Computed values

* AlCl3 adsorbate on a hydroxylated α-Al2O3(0001) surface with a bridging OH coverage of 15.3 per nm², 0.73 intact molecules per nm²: RPA+rSE@PBEsol//r2SCAN+rVV10 (remark: not checked against measurements; counts from the monomer, though the vapour can be largely dimers) adsorption energy E_ads (negative = exothermic) -2.41 eV
* MoO2Cl adsorbed on the Si-terminated Mo3Si(110) surface: optB88-vdW//rev-vdW-DF2 (remark: the same calculation in rev-vdW-DF2 missed its lab check) E_ads (negative if bound) -4.26 eV, formation energy ΔE_f with respect to solid molybdenum and gaseous HCl, H2O and H2 -2.80 eV
* CF2 on a clean silicon (100) surface, p(2×2) reconstruction with asymmetric (buckled) dimers, 0.85 intact molecules per nm²: ωB97M-V//r2SCAN+rVV10 (remark: the same calculation in r2SCAN+rVV10 missed its lab check) adsorption energy E_ads (negative = exothermic) -2.34 eV
* CF4 adsorbed on α-cristobalite SiO2(101) with 4.9 Si-CH3 per nm², 0.61 intact molecules per nm²: RPBE-D3//r2SCAN+rVV10 (remark: not checked against measurements) adsorption energy E_ads (negative = exothermic) -0.12 eV
* HBr adsorbed on θ-TaN(0001), with a full layer of NH in the places of the next N, coverage 1.12 per nm², intact: r2SCAN+rVV10 (remark: not checked against measurements; an idealized termination; at best metastable, as a reacted form is lower in r2SCAN+rVV10) adsorption energy E_ads (negative = exothermic) -0.41 eV
* SiHF3 adsorbed on Ni/Si-terminated NiSi(111): r2SCAN+rVV10//rev-vdW-DF2 (remark: the same calculation in rev-vdW-DF2 missed its lab check) E_ads (negative if bound) -0.28 eV, E_f [HF(g)/SiH4(g)/H2(g) reference] -4.43 eV
* (3-aminopropyl)triethoxysilane adsorbed on amorphous HfO2 with 6.7 OH per nm², 0.42 intact molecules per nm²: ωB97M-V//r2SCAN+rVV10 (remark: not checked against measurements; one small patch, and a learned potential made the glass) adsorption energy E_ads (negative = exothermic) -2.22 eV
* RhH(PF3)4(ads) on P-precovered Rh(111) with an P areal density of 5.1 × 10^14 cm⁻², A = 1.57 nm²: r2SCAN+rVV10//rev-vdW-DF2 (remark: the same calculation in rev-vdW-DF2 missed its lab check on clean surfaces; the slab's lower magnetic state isn't used) E_ads (negative if bound) -0.72 eV
* SiH3(NiPr2) on clean monoclinic ZrO2(-111), 0.75 intact molecules per nm²: RPBE-D3//r2SCAN+rVV10 (remark: not checked against measurements) adsorption energy E_ads (negative = exothermic) -0.86 eV
* atomic Cl adsorbed on fluorinated bixbyite In2O3(111), with 3.4 bridging F per nm², coverage 0.56 per nm²: RPBE-D3//r2SCAN+rVV10 (remark: not checked against measurements; the gap nearly closes, so it's sensitive to the cell and method) adsorption energy E_ads (negative = exothermic) -1.17 eV, E_ads (vs. ½ Cl2) 0.12 eV
* SiMe3(NHSiMe3) adsorbed on hydroxylated bixbyite Y2O3(111), with 3.1 bridging OH per nm², coverage 0.52 per nm², intact: ωB97M-V//r2SCAN+rVV10 (remark: not checked against measurements) adsorption energy E_ads (negative = exothermic) -1.11 eV
* Co(tmeda)Cl2 adsorbed on Co/Si-terminated CoSi(100), tmeda: tetramethylethylenediamine: r2SCAN+rVV10//rev-vdW-DF2 (remark: the same calculation in rev-vdW-DF2 missed its lab check; the energy of spin polarization is rev-vdW-DF2's; the slab's lower magnetic state isn't used) E_ads (negative if bound) -3.18 eV, formation energy (reference states: Co(s), CH4(g), NH3(g), HCl(g), H2(g)) 1.82 eV
* Al(N(CH3)2)Cl2* on Al/Co-terminated CoAl(110): r2SCAN+rVV10//rev-vdW-DF2 (remark: the same calculation in rev-vdW-DF2 missed its lab check; some starts fell apart, so it may be short-lived; the slab's lower magnetic state isn't used) E_ads (negative if bound) -2.53 eV, formation energy (reference states: Al(s), CH4(g), NH3(g), HCl(g), H2(g)) -2.90 eV
* SiMe3F adsorbed on a free monolayer of MoS2, 0.72 intact molecules per nm²: r2SCAN+rVV10 (remark: not checked against measurements) adsorption energy E_ads (negative = exothermic) -0.33 eV
* SiH3Cl adsorbed on Si-terminated CoSi2(111) precovered with 5.4 SiCl per nm², 1.12 nm² cell: rev-vdW-DF2 (remark: this method missed its lab check on clean surfaces) E_ads (negative if bound) -0.42 eV, change in E_ads with respect to the pristine surface (positive = less strongly bound) -0.13 eV
* NH3 adsorbed on Mo(110) with a precoverage of 1.8 CH2CHCH2 nm⁻², A = 1.12 nm²: rev-vdW-DF2 (remark: this method missed its lab check on clean surfaces) E_ads (negative if bound) -0.98 eV, change in E_ads with respect to the pristine surface (positive = less strongly bound) 0.14 eV
* CH3CHCHC(CH3)O adsorbed on Al/Rh-terminated RhAl(110): RPBE//rev-vdW-DF2 (remark: the same calculation in rev-vdW-DF2 missed its lab check) E_ads (negative if bound) -0.23 eV, E_f [CH4(g)/H2O(g)/H2(g) reference] 5.74 eV
* BCl3/β-Ga2O3(010) (clean surface), 0.73 intact molecules per nm²: ωB97M-V//r2SCAN+rVV10 (remark: not checked against measurements; the surface is metastable, as it has a lower form; at best metastable, as a reacted form is lower in r2SCAN+rVV10) adsorption energy E_ads (negative = exothermic) -2.47 eV
* SiH4 adsorbed on the clean TaC(100) surface, 0.78 intact molecules per nm²: rev-vdW-DF2 (remark: the same calculation in r2SCAN+rVV10 missed its lab check) adsorption energy E_ads (negative = exothermic) -0.93 eV
* AlCl3/H(1 ML, fcc)/Ru(0001), 0.99 intact molecules per nm²: vdW-DF2 (remark: not checked against measurements; counts from the monomer, though the vapour can be largely dimers) adsorption energy E_ads (negative = exothermic) -0.42 eV
* AsH2(tBu) adsorbed on bare Cu(111), 1.14 intact molecules per nm²: vdW-DF2 (remark: the same calculation in r2SCAN+rVV10 missed its lab check) adsorption energy E_ads (negative = exothermic) -0.59 eV
* Mo((CH3)3CN)2(N(CH3)2)2 adsorbed on Si-terminated hexagonal MoSi2(10-11): optB88-vdW//rev-vdW-DF2 (remark: the same calculation in rev-vdW-DF2 missed its lab check; some starts fell apart, so it may be short-lived) E_ads (negative if bound) -2.41 eV, formation energy ΔE_f with respect to solid molybdenum and gaseous CH4, NH3 and H2 7.72 eV
* HfCl4 adsorbed on the clean MgO(100) surface, 0.71 intact molecules per nm²: RPBE-D3//r2SCAN+rVV10 (remark: not checked against measurements; a bond of the surface opens) adsorption energy E_ads (negative = exothermic) -2.16 eV
* SiCl3CH3 on Si-terminated TiSi(210) (b < c < a setting): optB88-vdW//rev-vdW-DF2 (remark: the same calculation in rev-vdW-DF2 missed its lab check) E_ads (negative if bound) -0.72 eV, formation energy relative to CH4(g), SiH4(g), HCl(g) and H2(g) -3.17 eV
* cyclo-CH2CH2CH2CH2CH2CH2CHCH adsorption structure on Ir(211): rev-vdW-DF2 (remark: this method missed its lab check) E_ads (negative if bound) -2.38 eV, E_f (vs. CH4(g), H2(g)) 4.48 eV
* adsorbed N2O on a fluorinated wz-ZnO (10-10) surface carrying 11.9 F atoms per nm², 0.75 intact molecules per nm²: RPBE-D3//r2SCAN+rVV10 (remark: not checked against measurements; the surface is metastable, as it has a lower form) adsorption energy E_ads (negative = exothermic) -0.19 eV
* octafluorocyclobutane adsorbed on bare Ge(100), with buckled dimers (p(2×2)), coverage 0.78 per nm², intact: r2SCAN+rVV10 (remark: this method missed its lab check) adsorption energy E_ads (negative = exothermic) -0.42 eV
* HfCp(NMe2)3 adsorbed on bare amorphous InGaZnO4, 0.86 intact molecules per nm²: r2SCAN+rVV10 (remark: not checked against measurements; one small patch, and a learned potential made the glass) adsorption energy E_ads (negative = exothermic) -3.61 eV
* CF4_ads on cobalt (0001): r2SCAN+rVV10//rev-vdW-DF2 (remark: the same calculation in rev-vdW-DF2 missed its lab check) E_ads (negative if bound) -0.21 eV, E_f [HF(g)/CH4(g)/H2(g) reference] 2.31 eV
* 2,2,6,6-tetramethyl-3,5-heptanedione (enol) adsorbed on 4H-SiC(0001), with one OH on each top Si atom, 0.56 intact molecules per nm²: RPBE-D3//r2SCAN+rVV10 (remark: not checked against measurements; an idealized termination) adsorption energy E_ads (negative = exothermic) -0.66 eV
* CO adsorbed on the β-Si3N4(0001) surface bearing 6.0 F and 6.0 NH groups per nm², 0.67 intact molecules per nm²: RPBE-D3//r2SCAN+rVV10 (remark: not checked against measurements) adsorption energy E_ads (negative = exothermic) -0.19 eV
* atomic I adsorbed on Si-terminated PtSi(011) (axes b < a < c) precovered with 6.3 Cl per nm², A = 1.58 nm²: optB88-vdW//rev-vdW-DF2 (remark: the same calculation in rev-vdW-DF2 missed its lab check on clean surfaces; the surface itself rearranges) E_ads (negative if bound) -1.68 eV, change in E_ads with respect to the pristine surface (positive = less strongly bound) 1.04 eV